compound & system & functional & remark & potential energy relative to the slab at rest and the projectile at infinity [eV] \\
\hline
H/Si(111) at 1 ML on top Si sites with 5.2 H atoms per nm² swapped for Cl & one impact of a neutral 25 eV Ar atom, 0° incidence (along the normal), aimed 0.1 Å from the top Si atom, passing an H 1.5 Å above the top at 0.10 Å and an Si at the top at 0.10 Å, slab temperature 0 K, at the time the force on the projectile peaks & RPBE on r2SCAN geometries & not checked against measurements; one trajectory, not a mean & 7.66 \\